O(2×2)/Ru(0001) surface with hcp-site O at 1/4 ML coverage, Cl atom (bonded to Hf, and to 2 Ru of the surface) of intact adsorbed HfCl4, θ = 0.99 nm⁻² | RPBE ΔSCF on r²SCAN+rVV10 geometries (remark: its lab check passed, but had no case like this) | Cl 2p3/2 binding energy (referenced to the Fermi level, calibrated to one measured line): 198.81 eV
α-cristobalite SiO2(101) surface with 4.9 single silanol groups per nm², Cl atom (in Cl2H2MoNO; bonded to Mo; accepting an H bond from O; one of 2 alike) of the adsorbed product of the step O-MoOCl3* + NH3 → O-MoOCl2(NH2)* + HCl (earlier: MoOCl4 binds at O-H and loses Cl as HCl), θ = 0.61 nm⁻² | HSE06 ΔSCF on r²SCAN+rVV10 geometries (remark: its lab check passed, but had no case like this; the product may have lower forms) | Cl 2p3/2 binding energy (referenced to the vacuum level of the adsorbate-free surface, calibrated to one measured line): 204.42 eV
hydroxylated monoclinic HfO2(-111) surface (2.3 terminal OH/nm², 2.3 bridging OH/nm²), Cl atom (bonded to Si, and to Hf of the surface; Cl-Si 2.26 Å, Cl-surface Hf 2.70 Å) of intact adsorbed SiCl4, θ = 0.76 nm⁻² | HSE06 ΔSCF on r²SCAN+rVV10 geometries (remark: its lab check passed, but had no case like this; at best metastable, as a reacted form is lower) | Cl 2p3/2 binding energy (referenced to the vacuum level of the adsorbate-free surface, calibrated to one measured line): 204.16 eV